DFT results

When the reaction Ru(Me-amd)2(CO)2(g) + 2 N2H4(g) → Ru(s) + 8 HCN(g) + 2 CO(g) + 9 H2(g) (Me-amd: N,N'-dimethylacetamidinate) is calculated with ωB97M-V with measured sublimation enthalpies (remark: this method missed its lab check), the enthalpy of reaction at 298 K is 10.04 eV.
When gaseous PtCl is calculated with PBE0-D3(BJ) (remark: spin-orbit coupling is treated only roughly), the μ is 2.84 D, the HOMO energy, E_HOMO is -7.27 eV, the calculated HOMO-LUMO energy gap is 2.87 eV, the ZPE correction to the electronic energy is 2.4 kJ/mol, the S°(298 K) is 257 J/(mol K) and the strongest IR band position (harmonic) is 398 1/cm.
When the gas-phase reaction TaI4 → TaI3 + I is calculated with RPBE//PBE0-D3(BJ) (remark: not checked against measurements), the molar enthalpy of reaction at 298 K is 273.1 kJ/mol.
We ran scalar-relativistic r2SCAN on an isolated neutral O–Cs atom pair (lowest-energy electronic solution found, vs. two non-interacting atoms) (remark: not checked against measurements) and found that its interatomic potential energy U(r) at r = 1.8 Å is -2.068 eV and its interatomic potential energy U(r) at r = 2 Å is -3.051 eV.
We ran RPBE on hydrogen hopping between interstitial positions in Ni (Fm-3m, cubic) (path: the lowest for long-range travel) and found that its activation energy for migration is 0.38 eV.
When a free-standing (0001) film of 4 cation layers cut from hexagonal (P-3m1) La2O3 (3.9 × 3.9 × 6.1 Å cell setting, +2% equibiaxial strain, adsorbate-free) is calculated with HSE06 on r2SCAN+rVV10 geometries (remark: not checked against measurements), the surface formation energy (mean of both faces, relative to the equally strained crystal) is 0.82 J/m2, the energy relative to the bulk hexagonal (P-3m1) phase without strain is 386.3 meV per cation, the energy of the equally strained crystal that it was cut from relative to the bulk hexagonal (P-3m1) phase without strain is 30.4 meV per cation and the magnitude of the vacuum-level offset between the two faces is 0.00 eV.
We ran PBE0-D3(BJ)//ωB97X-D3(BJ) on the gas-phase dissociative electron attachment e⁻ + SiH2(NMe2) → SiH(NMe2) + H⁻ (remark: not checked against measurements) and found that its thermochemical onset at 0 K is 1.64 eV.
We ran PBE0-D3(BJ) on the gas-phase reaction Sn(iPr)4 → Sn(iPr)3 + iPr and found that its initial-state Sn-C bond length for the ligand that is lost is 2.182 angstrom, its total bond order to the leaving ligand (Wiberg-Mayer analysis) is 0.84, its reciprocal of the compliance constant of the bond that breaks is 187 N/m, its q_Bader(leaving ligand) in the reactant is -0.37 e and its electronic bond dissociation energy without fragment relaxation is 292 kJ/mol.
When Al on Hf's site next to interstitial H in HfO2 (Pca21) (charge -2, C1 symmetry, local vibrational mode: the 2nd highest of 3) is calculated with r²SCAN, the change in harmonic wavenumber upon deuteration at the defect's H site is -312.6 1/cm and the ratio of harmonic wavenumbers before and after replacing the H atom in the defect with deuterium is 1.353.
When a slab model of the tetragonal ZrO2 (001) surface (P42/nmc, free-standing, 6 cation layers) (H2O adsorbed on both surfaces at 1 per 26 Å² each, indexed to lattice parameters 3.6, 3.6 and 5.2 Å) is calculated with HSE06 on r2SCAN+rVV10 geometries (remark: the same calculation in r2SCAN+rVV10 missed its lab check; the film left that phase as it relaxed, and what it became depends on the search), the integral adsorption energy per H2O, starting from the uncovered film (negative for exothermic uptake) is -1.660 eV.
When gaseous HfBr(NMe2)2 (name: bromobis(dimethylamido)hafnium) is calculated with ωB97M-V//ωB97X-D3(BJ), the hafnium 5d content of the orbital vacated by vertical electron removal is 62 %, the hafnium 6s content of the orbital vacated by vertical electron removal is 32 %, the residual weight of the vertically ionized orbital after projecting out the occupied free-atom shells is 5 % and the root-mean-square orbital radius r_rms of the electron removed by vertical ionization is 1.7 angstrom.
We ran GGA-PBEsol on a cluster of 4 cobalt atoms on an octahedrally coordinated (1T) HfS2 monolayer (lowest-energy geometry found, no chemical reaction with the support) (remark: the same calculation in r2SCAN+rVV10 missed its lab check; rests on an intact structure that is metastable against reacting with the surface; the flat form isn't level) and found that its reaction energy for cluster(N) → cluster(N−1) + isolated adatom, all adsorbed is -0.28 eV and its energy to split into supported clusters of 2 and 2 atoms is 0.50 eV.
We ran PBE0-D3(BJ)//ωB97X-D3(BJ) on the gas-phase dissociative electron attachment e⁻ + GaMe2(hfac) → GaMe(hfac)⁻ + CH3 (hfac: hexafluoroacetylacetonato) (remark: not checked against measurements; a ground state's spin is unsure) and found that its thermochemical onset at 0 K is 1.23 eV.
We ran r2SCAN+rVV10 on (Lu, Ta) co-doped monoclinic ZrO2 (P21/c) with 6.25% Lu and 6.25% Ta on the cation sites (0 GPa, Zr28Lu2Ta2O64 quasirandom supercell, single configuration) and found that its effective coordination number of oxygen is 3.4 and its mean bond distance of O to its bonded neighbours is 2.138 angstrom.
We ran transition-state theory on r2SCAN+rVV10 on the reaction BuSH → SBu* + H* (by S-H scission, opening one of the surface's Si-O bonds; BuSH = butanethiol) on methylated amorphous SiO2 (a model of SiOCH), with 2.8 Si-CH3 and 1.4 OH per nm² (1.45 nm² cell, gas at 10 Pa) (remark: this method missed its lab check on sticking probabilities; one patch of a glass that a learned potential made; the slab may have a lower form) and found that its Arrhenius activation energy of the reaction from the adsorbed state at 250 °C is 1.39 eV, its log10 A (s⁻¹), reaction from the adsorbed state, 250 °C is 11.6, its log10 k_fwd (k_fwd in s⁻¹, adsorbed reactant) at 250 °C is -1.7, its base-10 logarithm of the reverse rate coefficient in s⁻¹ at 250 °C is 3.3 and its log10 of forward reaction events per site per second at 250 °C, disregarding the reverse reaction is -8.1.
We ran r2SCAN+rVV10 on a single Cu atom adsorbed at the B step edge (triangular microfacet) of Au(111) and found that its distance to the nearest Au atom at the step's foot is 2.46 angstrom, its Bader charge at the step's foot is 0.35 e and its Hirshfeld spin moment, absolute value, at the step's foot is 0.00 μB.
When an isolated neutral Ne–Pb atom pair (lowest-energy spin-unrestricted solution found) is calculated with scalar-relativistic r2SCAN, the net number of unpaired spins at a separation of 2 Å is 2, the net number of unpaired spins at a separation of 2.2 Å is 2, the net number of unpaired spins at a separation of 2.4 Å is 2, the net number of unpaired spins at a separation of 2.6 Å is 2 and the net number of unpaired spins at a separation of 2.8 Å is 2.
When a single Mo adatom on bare α-Al2O3(0001) (unreacted with the surface) is calculated with rev-vdW-DF2 (remark: the same calculation in r2SCAN+rVV10 missed its lab check), the energy required to remove the adatom from the surface to vacuum as a free atom is 1.58 eV.
When gaseous La(SH)2 (name: bis(sulfanyl)lanthanum) is calculated with r2SCAN-D4//ωB97X-D3(BJ) (remark: not checked against measurements; a ground state's spin is unsure), the EA (adiabatic) is 0.94 eV and the anion VDE is 1.04 eV.
When Al-doped, O-deficient anatase TiO2 (2 Al_Ti + 1 V_O in 16 f.u.) (single SQS, relaxed to zero stress) is calculated with GGA-PBEsol (remark: the same calculation in r2SCAN+rVV10 missed its lab check; these methods wrongly put other TiO2 phases below rutile), the energy with the rutile phase taken as zero is -13.5 meV per formula unit.
We ran LAK ΔSCF on r2SCAN geometries on an O atom (neighbours Zn at 1.95 Å (which has 4 O), Zn at 2.02 Å (3 O), In at 2.08 Å (6 O), Zn at 2.09 Å (5 O); 2.64 Å from the defect) at an O vacancy holding two H (charge 0; as two H on metals; the missing O was bonded to 1 Ga and 3 Zn; nearest metals Ga at 1.8 Å, Zn at 2.0 Å, Zn at 2.2 Å, Zn at 2.2 Å and Ga at 3.0 Å) in a-InGaZnO (In:Ga:Zn = 1:3:2) (remark: not checked against measurements; a learned potential made the glass) and found that its O 1s core-level binding energy shift relative to the O average in the defect-free film is -0.37 eV.
When polar orthorhombic (Pca21) HfO2 with La on 6.25% of the cation sites and Ta on 6.25% of the cation sites ((001) film at 0% biaxial strain, one quasi-random Hf28La2Ta2O64 cell, single domain, axis 1 the long one and 3 along the polarization as counted from fluorite) is calculated with LDA (remark: not checked against measurements), the piezoelectric constant e33 is -1.61 C/m2, the piezoelectric constant e31 is -1.42 C/m2, the piezoelectric constant e32 is -1.31 C/m2, the piezoelectric constant e15 is -0.16 C/m2 and the piezoelectric constant e24 is 0.76 C/m2.
When the reaction [SiF3–OB(OH)3]⁻(aq) + OH⁻(aq) (Si–O cleavage, borosilicate glass cluster model) (1 M etchant, 3 more waters treated explicitly, associative channel) is calculated with LC-ωPBE-D3(BJ)/SMD//B3LYP-D4 (remark: this method missed its lab check; the change with temperature is unreliable; continuum solvation is poor at so high a charge), the log10 of the reaction rate per bond in 1/s from the Eyring equation at 80 °C with 1 M etchant is 3.0.
When layer of Cl adatoms on the Si-terminated (110) surface of Mo3Si (slab area 1.35 × 10⁻¹⁴ cm² per cell) is calculated with optB88-vdW//rev-vdW-DF2 (remark: not checked against measurements; the surface itself rearranges; at best metastable in rev-vdW-DF2; may be far too high, as forms that rebuild the surface were set aside), the adsorbate formation energy averaged over the layer, 13.3 nm⁻², with the chemical potential set by Cl2(g) is -1.39 eV.
When an O atom (bonded to 2 Ga and 1 Zn; 3.96 Å from the defect) at an O vacancy (charge +2; the missing O was bonded to 1 In and 2 Ga; nearest metals In at 2.2 Å, Ga at 2.7 Å, Ga at 2.8 Å, In at 3.3 Å and Ga at 3.5 Å) in a-InGaZnO (In:Ga:Zn = 1:4:1) is calculated with r²SCAN (remark: such values missed their lab check; a learned potential made the glass; the sign means little, as η is near 1), the C_Q(¹⁷O) is -4.17 MHz and the electric-field-gradient (EFG) asymmetry η is 0.91.
We ran ωB97X-D3(BJ) on gaseous VOCl⁻ (quartet, anion of: chlorooxovanadium) and found that its harmonic wave number ν̃ of vibration 1 of 3 in order of increasing energy is 116 1/cm, its harmonic wave number ν̃ of vibration 2 of 3 in order of increasing energy is 325 1/cm and its harmonic wave number ν̃ of vibration 3 of 3 in order of increasing energy is 948 1/cm.
When near-surface N out-diffusion in Rh(100) (nitrogen at 1.7 atoms/nm², resurfacing from the most favorable site at most 2.15 Å deep to the most favorable surface site) is calculated with BEEF-vdW + harmonic transition-state theory on rescaled rev-vdW-DF2 geometries and vibrations, the lg(k/s⁻¹) at 200 °C is 11.8, the lg(k/s⁻¹) at 300 °C is 12.0 and the lg(k/s⁻¹) at 400 °C is 12.2.
We ran r²SCAN on an H atom (neighbours Ga at 1.59 Å (which has 4 O); nearest O at 2.44 and 2.46 Å) at interstitial H (charge -1; as H on metal; nearest metals Ga at 1.6 Å, Ga at 2.4 Å, Zn at 2.4 Å, Zn at 2.9 Å and In at 3.2 Å) in a-InGaZnO (In:Ga:Zn = 5:1:6) (remark: such values missed their lab check, which had only other elements; a learned potential made the glass; usually not the lowest form at this charge) and found that its ²H C_Q is 0.065 MHz and its electric-field-gradient (EFG) asymmetry η is 0.05.
When an isolated neutral Ca–Zr atom pair (lowest-energy spin-unrestricted solution found) is calculated with scalar-relativistic r2SCAN (remark: spin-contaminated, so the true ground state's may differ), the net number of unpaired spins at a separation of 2.2 Å is 4, the net number of unpaired spins at a separation of 2.4 Å is 4 and the net number of unpaired spins at a separation of 2.6 Å is 4.
We ran one-shot HSE06 on r2SCAN+rVV10 orbitals and geometries on I41/amd TiO2 (anatase) as a freestanding (112) slab 6 cation layers thick (with 2 adsorbed H2O per face in a 29 Å² surface unit cell) (remark: the same calculation in r2SCAN+rVV10 missed its lab check) and found that its surface formation energy (mean of both faces, relative to the crystal and free H2O at 0 K) is -0.21 J/m2 and its integral adsorption energy per H2O, starting from the uncovered film (negative for exothermic uptake) is -0.974 eV.
We ran ωB97M(2)//PBE0-D3(BJ) on the gas-phase reaction TiF(NMe2)3 → TiF(NMe2)2 + NMe2 (remark: not checked against measurements) and found that its bond dissociation energy at 298 K (as an enthalpy) is 335.7 kJ/mol.
We ran r2SCAN+rVV10 on Sc-substituted GaN in the zinc blende structure, with a Sc cation site fraction of 41.7% (0 GPa, Ga28Sc20N48 quasirandom supercell, single configuration) (remark: not checked against measurements) and found that its total energy relative to the wurtzite structure is 45.1 meV per formula unit.